| formula | symmetry | system | functional | specific surface energy [J m-2] |
|---|---|---|---|---|
| WP | P4_2mc | (113)-oriented surface | r2SCAN meta-GGA | 2.06 |